First-principles data

Within r2SCAN, S at the Σ9 (114)[1-10] symmetric tilt boundary in face-centred cubic Rh (number of solute atoms per unit GB area = 0.82 nm⁻²) (remark: this method missed its lab check) is found to have a segregation energy at the most favorable segregation site, referenced to the lowest-energy bulk Rh site (negative means segregation is favorable) of -1.01 eV. Ti diffusion along the coincidence interface of Rh(111) with Ti-terminated TiN(111) (16:13 coincidence cell, rotation angle 13.9°, TiN strained by -0.4% and -0.4%) was studied in PBEsol (remark: the same calculation in r2SCAN missed its lab check; an idealized interface; metastable, as the host can rebuild around the defect), where its E_segr vs the solute in its ground-state site in bulk Rh (<0 = bound) equals 0.11 eV.